[r²SCAN+U] cubic Ni(IO3)2 (Pa-3): shear modulus G = 31 GPa, elastic modulus = 74 GPa
[r²SCAN+rVV10] monoclinic Hg2ScIn3Sn2S12 (C2/m): D_calc = 5.04 g/cm^3, cohesive energy of the solid = 3.63 eV/atom
[DFT-r2SCAN] orthorhombic CuV2O6 (Pbcn): V/N = 13.0 Å³ per atom
[DFT-r2SCAN] tetragonal ZrSiSb (I4/mmm), (116) facet: work function Φ = 4.64 eV